Computed values

Sr5GeP2 (No. 63), no spin by r2SCAN → crystal density 3.78 g cm⁻³, cohesive energy (E_coh) 3.46 eV atom⁻¹, DOS(E_F) 0.023 per eV per atom
NiGe3 (No. 164) by r2SCAN → crystal density 6.65 g cm⁻³, formation energy ΔE_cp relative to the most competing phases 57 meV atom⁻¹, cohesive energy (E_coh) 4.15 eV atom⁻¹, DOS(E_F) 0.26 per eV per atom
Mo3Bi (No. 164) by r2SCAN+rVV10 → crystal density 10.19 g cm⁻³, formation energy ΔE_cp relative to the most competing phases 41 meV atom⁻¹, cohesive energy (E_coh) 5.10 eV atom⁻¹, DOS(E_F) 0.50 per eV per atom
FePtTe3 (No. 7) by r2SCAN → net magnetic moment μ 0.0 μ_B/atom
platinum silicide (No. 198) by r2SCAN → crystal density 12.35 g cm⁻³, formation energy ΔE_cp relative to the most competing phases 237 meV atom⁻¹, cohesive energy (E_coh) 5.63 eV atom⁻¹, DOS(E_F) 0.11 per eV per atom [measured: PtSi (MnP type, Pnma): density = 12.394 g/cm³ (X-ray density)]
LaHfTaO6 (No. 11) by r2SCAN+rVV10 → crystal density 7.78 g cm⁻³, cohesive energy (E_coh) 7.67 eV atom⁻¹
Cu4MoO5 (No. 82) by PET-MAD, harmonic, on a structure that the potential relaxed and DFT didn't → minimum optical mode frequency at Γ from a machine-learning force field (MLFF, imaginary modes negative) 66 cm^-1, MLIP highest zone-center phonon frequency without the non-analytical correction 863 cm^-1, minimum phonon frequency over cell-doubling q-points with a machine-learned interatomic potential (negative values denote imaginary frequencies) 17 cm^-1, imaginary soft-mode frequency from an ML potential (most negative value, 0 if none) 0 cm^-1, highest phonon frequency from a machine-learned interatomic potential 863 cm^-1, mean phonon frequency ⟨ω⟩ (MLIP) 301 cm^-1
Sm2MoMn3Ge4 (Pm) by r2SCAN → average volume per atom 19 A^3/atom
Ba2Fe3RuGe4 (No. 5), double counting: fixed, bands: r2scan, kelvin: 600 by r2SCAN+DMFT at 600 K with a fixed double counting, paramagnetic → paramagnetic DMFT band gap 0.0 eV, largest long-lived local moment along one axis in paramagnetic DMFT 1.43 μB, maximum instantaneous local moment along a single axis (DMFT) 2.16 μB
BaYAgTe3 (No. 63) by r2SCAN+rVV10 → compression modulus 41 GPa
Nb2V5Cu3 (P4/nmm) by r2SCAN → average volume per atom 14 A^3/atom
MgGe2VO6 (No. 148), start: HSE06 by DFT (HSE06) → E_g (HSE06 starting point for G₀W₀) 2.56 eV
Zn3CoTaN4 (No. 62) by r2SCAN → enthalpy of formation -0.3 eV atom⁻¹
dhcp FeH (P63/mmc), (10-11) surface by r2SCAN → surface energy 1.4 J/m2
BiSbS3 (No. 62), no spin by r2SCAN+rVV10 → crystal density 5.68 g cm⁻³, cohesive energy (E_coh) 3.30 eV atom⁻¹
MgMn4Ge3 (No. 162) by r2SCAN (remark: the magnetic order is undecided) → net magnetic moment μ 1.8 μ_B/atom
Ca2MnAsO6 (No. 9) by r2SCAN → net magnetic moment μ 0.0 μ_B/atom
SrV3NSe4 (No. 36) by r2SCAN → computed bandgap energy 0.0 eV
BaFeTaO5 (No. 2) by r2SCAN+U → enthalpy of formation -2.8 eV atom⁻¹
Li6MgSe4 (No. 111) by the RPA on the volume (on r2SCAN's orbitals) → RPA equilibrium volume 19.32 A^3/atom
HfTi5Cr6Ge6 (Amm2) by r2SCAN → crystal density 7.02 g cm⁻³, formation energy ΔE_cp relative to the most competing phases 23 meV atom⁻¹, cohesive energy (E_coh) 4.55 eV atom⁻¹, DOS(E_F) 0.46 per eV per atom
Ta3SiBi2 (No. 8) by r2SCAN → crystal density 11.64 g cm⁻³, formation energy ΔE_cp relative to the most competing phases 91 meV atom⁻¹, cohesive energy (E_coh) 5.75 eV atom⁻¹, DOS(E_F) 0.47 per eV per atom
Ta3CoB3 (1 7 0) surface (No. 63) by r2SCAN → surface energy 3.7 J/m2
NiIr (02-21) surface (No. 166) by r2SCAN → workfunction 5.0 eV